Calculated properties

(110) NiP4Si3 surface (space group I-42m, #121), Si2P2-terminated, with NiSiP2 beneath, from the bulk band edges by HSE → ionization potential 5.11 eV
(10-10) BaIrO6Sb surface (space group P312, #149), BaO2-terminated, with Ir beneath, from the bulk band edges by HSE → ionization potential 4.46 eV
SmTiO3 (space group Pnma), (100) surface, ending in 2 O over Sm, from the bulk band edges by r2SCAN+U (remark: 4f levels left out) → ionization potential 3.44 eV
vysotskite (PdS) (space group P42/m), (100) surface, ending in Pd over 2 S, from the bulk band edges by HSE → ionization potential 6.65 eV
(100) O6Sb2W surface (space group P-1, #2), O-terminated, with Sb beneath, from the bulk band edges by HSE → ionization potential 7.07 eV
(101) CsCu5Se3 surface (space group Pmma, #51), Cu-terminated, with Se beneath, from the bulk band edges by r²SCAN → ionization potential 3.72 eV
BeZnSn2As4 (space group I-4), (001) surface, ending in half a plane of As over BeSn, from the bulk band edges by HSE → ionization potential 5.32 eV
(103) Cl2Cu3O4Sr2 surface (space group I4/mmm, #139), Cu-terminated, with O2Cl beneath, from the bulk band edges by HSE → ionization potential 5.20 eV